Calculated properties

## w-BN (space group P63mc), neutral B vacancy, 48-atom cell, B-rich
r²SCAN results
energy of formation: 7.95 eV